crystal  space group  system  observed  method  remark  result
trigonal Sr3O2Se  P-3m1, #164  -  -  PBEsol  -  harmonic mean of the directional hole effective masses 0.583 mₑ; Hill-averaged shear modulus G_H 42.37 GPa; aggregate Young's modulus Y (VRH) 105.8 GPa; C11 119.3 GPa; C12 47.01 GPa
monoclinic ordered MgS0.25Se0.25Te0.5  Cm, #8  -  -  r2SCAN+D4  -  harmonic mean of the directional hole effective masses 0.626 mₑ
zinc-blende GaP  F-43m  -  hole mass = 0.5 m_e (zincblende, 300 K)  PBEsol  -  harmonic mean of the directional hole effective masses 0.205 mₑ
monoclinic ordered Sn0.5Si0.5O2  C2, #5  external pressure of 4 GPa  -  optB88-vdW  doubtful  harmonic mean of the directional hole effective masses 3.408 mₑ
tetragonal BaAl2HfO6  P4/mmm, #123  external pressure of 5 GPa  -  r2SCAN  doubtful  harmonic mean of the directional hole effective masses 2.115 mₑ
3C-SiC  -  -  hole mass = 0.45 m_e (3C)  GLLB-SC  -  harmonic mean of the directional hole effective masses 0.507 mₑ
rhombohedral ordered Na0.5Li0.5NbO3  R3, #146  biaxially strained by -1.6% in the (11-20) plane  -  PBE  doubtful  harmonic mean of the directional hole effective masses 3.507 mₑ
rhombohedral ordered Mg0.5Zn0.5O  R-3m, #166  biaxially strained by -1% in the (0001) plane  -  PBE  -  harmonic mean of the directional hole effective masses 1.160 mₑ; strain energy E_s 2.275 meV atom⁻¹; mean in-plane normal stress in the tension-positive convention -3.477 GPa
alpha-Si3N4  P31c  -2.25% biaxial strain in the (0001) plane, other dimensions held  -  LDA  -  harmonic mean of the directional hole effective masses 1.487 mₑ
orthorhombic CsGeClI2  Pmmm, #47  -  -  PBE  -  harmonic mean of the directional hole effective masses 0.405 mₑ; Hill-averaged shear modulus G_H 9.17 GPa; aggregate Young's modulus Y (VRH) 23.54 GPa; polycrystalline Poisson's ratio ν (Hill average) 0.284; v_L (polycrystal) 2.703 km s⁻¹
orthorhombic YSc2InN4  Pmm2, #25  (001) in-plane biaxial strain of +2%, no out-of-plane cell relaxation  -  WC  -  harmonic mean of the directional hole effective masses 0.344 mₑ
monoclinic TaNb2VO10  Pm, #6  -0.75% uniaxial deformation along [100]  -  r2SCAN+D3(BJ)  doubtful  harmonic mean of the directional hole effective masses 2.168 mₑ